Computed values

orthorhombic Cu2SiS3 (space group Cmc21) was studied in r²SCAN, where its net spin moment equals 0.00 Bohr magnetons per atom.

Within r²SCAN, cubic Co5O8 (space group F-43m) is found to have a maximum atomic magnetic moment μ_max of 2.65 μB, a magnetisation μ_0M of 0.46 T, an abs((N_↑ − N_↓)/(N_↑ + N_↓)) at E_F of 100 % and a FM stabilisation energy against the most favourable competing order of 53 meV per magnetic atom.

Within r²SCAN, hexagonal Zr6NiSb2 (space group P-62m) is found to have a minimum anti-site pair energy of 1.97 eV.

tetragonal Rh2InAl (space group P4/mmm) was studied in r²SCAN, where its shear modulus equals 83 GPa and its modulus of elasticity in tension equals 218 GPa.

Within r2SCAN+rVV10, CaSe (space group F-43m) is found to have a shear modulus of 5.4 GPa and a modulus of elasticity in tension of 15.3 GPa.

monoclinic HfSi2O6 (space group C2/c) was studied in a fit to the RPA's screening (on r2SCAN's bands), where its screening wavenumber equals 1.39 Å⁻¹.

rhombohedral CuGePTe (space group R3m) was studied in r2SCAN+rVV10, where its formation energy from the elements equals -0.02 eV per atom.

The (01-11) surface of hexagonal lanthanum oxide was studied in r²SCAN, where its E_vac − E_VBM (semilocal DFT) equals 5.26 eV and its semi-local DFT electron affinity (EA) equals 1.03 eV. Measurements on La2O3 (P-3m1) find an electron affinity of 1.9 eV.

LaTiSbO6 (space group P312) was studied in r2SCANh, where its mean atomic volume equals 13.5 Å³ per atom.

tetragonal Ag2BeSnTe4 (space group I-42m) was studied in r2SCANh, where its mean atomic volume equals 30.2 Å³ per atom.

Within the study of a defect (r2SCAN, against HSE06's band edges, with one trapped carrier's self-interaction removed), an aluminum-for-tin substitution in cubic Bi12SnO20 (space group I23) is found to have a defect formation enthalpy at mid-gap E_F under the growth conditions most favourable to the defect of -0.33 eV and a defect formation energy E_f (most stable site, E_F at mid-gap, growth conditions favoring the defect) of -0.33 eV.

Within r²SCAN, bromine in an interstitial position in cubic V8C7 (space group P4332) is found to have a single-atom bromine binding energy in the host of -4.37 eV, an effective volume of one added bromine atom of 17.0 Å^3 and a net cell magnetic moment change ΔM for one added Br atom of 0.00 μB.

Within r²SCAN, the (010) surface of orthorhombic YPd (space group Cmcm) is found to have a WF of 3.00 eV.

Within revTPSS, Ta2WRe (space group Fm-3m) is found to have a mean atomic volume of 16.2 Å³ per atom.

Within r²SCAN, monoclinic V5C4 (space group C2/m) is found to have a calculated electronic band gap of 0.00 eV.

orthorhombic Ba6Au3Sb (space group Amm2) was studied in r²SCAN, where its calculated electronic band gap equals 0.00 eV.

Within r²SCAN, Bi at infinite dilution in rhombohedral Ta4C2N (space group R-3m) is found to have a bismuth heat of solution of 4.73 eV, an enthalpy of solution of Bi at saturation of 4.73 eV and a change in crystal volume on incorporating a single bismuth impurity of 7.2 Å^3.

triclinic Bi7FeSb24S48 (space group P1) was studied in r2SCAN+rVV10 (remark: the magnetic order is undecided), where its net spin moment equals 0.06 Bohr magnetons per atom.

hexagonal Hf3Cu4Ge2 (space group P-62m) was studied in r²SCAN, where its mean atomic volume equals 15.4 Å³ per atom.

A neutral cadmium vacancy defect in tetragonal KAuCd3 (space group I4mm) (μ_Cd at the Cd-rich limit) was studied in r²SCAN, where its formation enthalpy equals 0.50 eV.

Within r²SCAN, Mo at infinite dilution in rhombohedral HfTiC2 (space group R-3m) is found to have a molybdenum heat of solution of -0.54 eV, an enthalpy of solution of Mo at saturation of 0.11 eV and a change in crystal volume on incorporating a single molybdenum impurity of -0.8 Å^3.

columbite manganese niobate was studied in HSE, where its calculated electronic band gap equals 3.34 eV.

Within r²SCAN, triclinic Ag16Hg8AuGe7S32 (space group P1) is found to have a net spin moment of 0.00 Bohr magnetons per atom.

Within r²SCAN, monoclinic Ba2Cu2ZrSe5 (space group C2/m) is found to have a net spin moment of 0.00 Bohr magnetons per atom.